## hexagonal Pd2Si, wavelength: 633, thickness: 10
r2SCAN meta-GGA results
lowest principal plasma energy: 4.22 eV
spectral reflectance at 633 nm: 51 %
plasmonic quality factor −ε1/ε2 at 633 nm: 0.00
L* colour parameter: 77
a* value: 0.00
b* value: -5